Computed values

AlN (aluminum nitride), Ti_{Al}–Ca_{Al} center, charge -1, spin 1/2, about Cs symmetry, nucleus: Ti with 4 N at 1.90 to 2.05 Å, part of the defect and with the most spin by HSE06 (remark: transition-metal guests' couplings missed their lab check; much of the isotropic part may be the PAW potential's error; the orbital term is left out, and may be large) → isotropic ⁴⁷Ti hyperfine coupling a 37.3 MHz
Si2N2O [Cmc21], F on O's site, net spin 0 μB at charge +1 and 1 μB at charge 0 by DD-r²SCAN (remark: one charge is never the lowest (negative U); one vibration describes it poorly; from an extrapolated curve; such barriers missed their lab check, and real ones can be far lower) → classical capture barrier from the configuration-coordinate curves (electron capture at charge +1) 0.06 eV, Marcus capture barrier (electron capture at charge +1) 0.00 eV, Marcus capture barrier (hole capture at charge 0) 0.43 eV
bare α-Al2O3(0001), ordered monolayer of the thiol C7H8S (R-SH → RS* + H*, R = benzyl, H* on a surface anion), 5.11 molecules per nm², 2 per cell by optB88-vdW on rev-vdW-DF2 geometries (remark: not checked against measurements) → reaction energy per molecule (from the uncoated surface and the gas, negative if favourable) -2.02 eV
amorphous oxide with a metal composition of In:Ga:Zn = 1:3:2, O atom (bonded to 2 Ga and 2 Zn at 1.89 to 2.32 Å), defect-free, quenched sample 6 by HSE06 on r²SCAN geometries (remark: such values missed their lab check; a learned potential made the glass) → quadrupole coupling C_Q of ¹⁷O 3.35 MHz
reaction Ni(CH2CHCH2)(Cp)* → Ni(CH2CHCH2)* + (Cp)* on Ni/Si-terminated NiSi(111) precovered with 2.6 N(CH3)2 per nm², 1.16 nm² cell by rev-vdW-DF2 (remark: this method missed its lab check on clean surfaces' barriers; the barrier may be too high, as the path starts above the reactants' lowest state; the layer rearranges into a higher form than its reference, and a lower one may exist; any barrier to entering the layer is left out) → energy of the transition state relative to the gas-phase reactant -0.49 eV
wurtzite GaN with Zn on 8.33% of the cation sites and Hf on 8.33% of the cation sites, (0001) film at +2% biaxial strain, one quasi-random Ga40Zn4Hf4N48 cell by r²SCAN+rVV10 → density 6.413 g/cm³, effective polar phonon frequency (perpendicular to c) 509 cm-1, effective polar phonon frequency (along c) 444 cm-1
pre-reaction complex of the gas-phase ligand exchange WO2(CH3)Cl + Al(CH3)3 → WO2(CH3)2 + Al(CH3)2Cl, singlet by r²SCAN-D4//ωB97X-D3(BJ) (remark: not checked against measurements) → enthalpy at 298 K relative to the separated reactants -74.7 kJ/mol
Li_Ni substitutional defect in amorphous Ni55W45, mean over sites by r2SCAN (remark: not checked against measurements; a learned potential made the glass; only 1 site gave a value; sites were chosen for an easy hop of the host's atom) → binding energy to a neighbouring Ni vacancy (positive if they attract) -0.36 eV
cubic diamond (carbon), vanadium hopping between interstitial positions, path: the lowest for long-range travel, charge +1 by HSE06 (remark: the same calculation in r2SCAN missed its lab check) → lowest principal value of the saddle's elastic dipole less the ground state's orientation average (positive if it expands the crystal) -44.4 eV, middle principal value of the saddle's elastic dipole less the ground state's orientation average (positive if it expands the crystal) 24.9 eV, highest principal value of the saddle's elastic dipole less the ground state's orientation average (positive if it expands the crystal) 24.9 eV
subsurface interstitial O under the Si-terminated hexagonal MoSi2(10-11) surface, the most weakly bound atom of an adsorbed layer of 9.8 O atoms/nm² (7 per cell), with the others left on the surface, most stable site 2.15 to 4.3 Å deep by rev-vdW-DF2 (remark: the layer reconstructs the surface, and other reconstructions may be lower) → height of O above the clean surface's top atoms -2.94 Å, distance from O to the nearest Si 1.70 Å, distance from O to the nearest Mo 2.02 Å, distance from O to the nearest other O of the layer 4.14 Å, Bader charge of O -1.42 e
amorphous HfO2 on amorphous InGa3Zn2O8, O vacancy with added N (charge +3; spin moment 2 μB; 0.1 Å into the amorphous HfO2 from the interface; nearest its centre are N at 0.0 Å, O at 1.2 Å and In at 2.3 Å) in a stack by PBEsol on HSE06 geometries (remark: atoms' shifts narrowly missed their lab check; one small model of the interface; includes a wider rearrangement of the stack; atoms move off their sites) → initial-state O 1s binding-energy shift caused by the defect (one atom 1.2 Å from the defect's centre) 3.14 eV, initial-state In 3d binding-energy shift caused by the defect (one atom 2.3 Å from the defect's centre) 0.58 eV, initial-state Hf 4f binding-energy shift caused by the defect (one atom 2.6 Å from the defect's centre) 0.47 eV, initial-state O 1s binding-energy shift caused by the defect (one atom 2.8 Å from the defect's centre, the lower in value of 2 sorts there) 0.31 eV, initial-state O 1s binding-energy shift caused by the defect (one atom 2.8 Å from the defect's centre, the higher in value of 2 sorts there) 0.47 eV, initial-state O 1s binding-energy shift caused by the defect (one atom 2.9 Å from the defect's centre, the lower in value of 2 sorts there) 0.11 eV
bare (0001)-oriented titanium surface, C atom (in C6H12NSi2; bonded to 3 H and Si; C-Si 1.86 Å) of reacted SiMe3(NHSiMe3) (split into C6H12NSi2 (on Ti) and 7 × H (on Ti)), coverage 0.84 per nm² by r²SCAN ΔSCF on r²SCAN+rVV10 geometries (remark: its lab check passed, but had no case like this; other products may be lower; the hole is probably overscreened in this small cell; a charge-transfer final state, so the main line may lie higher) → core-level C 1s binding energy (from the Fermi level, calibrated to one measured line) 284.76 eV
polar orthorhombic (Pca21) Hf0.75Zr0.25O2 with Ge on 6.25% of the cation sites, stress-free, one quasi-random Hf23Zr7Ge2O64 cell, single domain, axis 1 the long one and 3 along the polarization as counted from fluorite by PBEsol (remark: not checked against measurements; uncertain, as one strain is very soft) → piezoelectric constant d33 -2.0 pm/V, piezoelectric constant d31 -6.9 pm/V, piezoelectric constant d32 -1.9 pm/V, piezoelectric constant d15 -7.2 pm/V, piezoelectric constant d24 9.7 pm/V
the reaction C2H6* → C2H5* + H* on Al-terminated D023-ZrAl3(110) by optB88-vdW//rev-vdW-DF2 (remark: the same calculation in rev-vdW-DF2 missed its lab check) → activation barrier from the adsorbed reactant 1.38 eV, energy of the transition state relative to the gas-phase reactant 1.12 eV
intermediate of the gas-phase reaction RuCp2 + Si(NH2)(OSiH3)3 → Ru(NH2)Cp + Si(OSiH3)3(cyclo[CHCHCHCHCH]), singlet, with both the old and the new bonds; second reactant: a molecular model of an amino group on oxide; surface modeled: silicon oxynitride by ωB97X-D3(BJ) → Si-C distance (bond that the reaction forms) 1.89 Å, Si-C Mayer bond order (bond that the reaction forms) 0.94
(2×1)-reconstructed Ge(100) surface with each dimer atom capped by a single Br, etch step (*Ge)2(*GeBr)GeBr + H2O(g) → (*Ge)2(*GeBr)Ge(OH) + HBr(g) (H2O replacing Br), 1.28 nm² cell by transition-state theory on r²SCAN+rVV10 (remark: this method missed its lab check on barriers) → log10 of the rate of crossing the barrier in s⁻¹ (from the gas at 1 Torr, per free site, 25 °C) -7.5, log10 of the rate of crossing the barrier in s⁻¹ (from the gas at 1 Torr, per free site, 250 °C) -3.5, log10 of the rate of crossing the barrier in s⁻¹ (from the gas at 1 Torr, per free site, 600 °C) -1.2, log10 of the rate constant of crossing the barrier in s⁻¹ (from the adsorbed state, 25 °C) -5.1, log10 of the rate constant of crossing the barrier in s⁻¹ (from the adsorbed state, 250 °C) 2.3, log10 of the rate constant of crossing the barrier in s⁻¹ (from the adsorbed state, 600 °C) 6.1
P diffusion in bulk Mo by PBEsol (remark: the same calculation in r2SCAN missed its lab check) → migration barrier of the pair of substitutional P and a vacancy on Mo sites 1.21 eV, migration barrier of the P interstitial or interstitialcy 0.30 eV
AlInP2 [No. 115], point defect Li_{In} by DD-RSH-CAM (remark: a charge may not be stable; a further charge may be stable) → highest stable charge 0.00 e
monoclinic gallium oxide, Mg_{Ga}–Al_{Ga} center, in its lowest form at each charge by HSE06 (remark: not checked against measurements) → transition level above valence band (0/-1) 0.84 eV, pressure coefficient of the transition level's height above the valence band (0/-1) -5 meV/GPa, pressure coefficient of the transition level's depth below the conduction band (0/-1) 52 meV/GPa
amorphous InGaZnO4 with 6.9 OH/nm², band of the Hf-O stretch of O bonded to Ga and Hf (mixed with the Ga-O stretch of O bonded to Ga and Hf; one mode per cell) at the reacting site after the step O-H* + HfCl4 → O-HfCl3* + HCl, 1.2 nm² cell by PBEsol (remark: such values missed their lab check in r2SCAN+rVV10; one small patch, and a learned potential made the glass; the product may have lower forms) → harmonic wavenumber 817 cm-1
rutile GeO2 [P42/mnm], Au on Ge's site, charge -1, spin 1, about D2h symmetry, nucleus: O with 3 Ge at 1.85 to 1.90 Å, 4.39 Å from the atom with the most spin, mean of 2 alike by r²SCAN on HSE06 geometries → quadrupole coupling eQVzz/h of ¹⁷O 7.53 MHz, net spin on the atom (in its Voronoi cell) 0.014 electrons
SiBr3* → SiBr2* + Br* on the Sc/Si-terminated ScSi(010) surface (lattice constants c < a < b) by rev-vdW-DF2 (remark: not checked against measurements) → reaction energy (each species adsorbed separately) -1.36 eV
rhombohedral aluminum fluoride, point defect C_{F} by r²SCAN with HSE06 band edges → highest stable charge 5 e
Ir(111) with 0.25 ML of O in fcc hollows, (2×2), band of the skeletal bend at C bonded to three C and Ru (mixed with the Ru-C stretch of CH bonded to two C and Ru; the 4th highest in wavenumber of 4 such; one mode per cell) at the reacting site after the step Ru(EtCp)2 → C14H17Ru* + H* (Ru(EtCp)2 dissociates at a C-H bond of an ethyl's CH3), 1.0 nm² cell by rev-vdW-DF2 (remark: such values missed their lab check in r2SCAN+rVV10; the product may have lower forms) → harmonic wavenumber 322 cm-1